Compound & Symmetry & Case & Functional & Volume [Å³/atom] \\
\hline
GaAlPAs & No. 156 & - & PET-OMat-S (machine-learned potential) & 22 \\
InGaAlP₃ (indium gallium aluminum phosphide) & No. 156 & under biaxial strain of +3% in the (0001) plane & DFT (PBEsol) & 23 \\
In₂GaAlO₆ (indium gallium aluminum oxide) & No. 146 & - & MACE-MPA-0 (machine-learned potential) & 11 \\
Sc₂InGaS₆ (scandium indium gallium sulfide) & No. 8 & - & PET-OMat-S (machine-learned potential) & 22 \\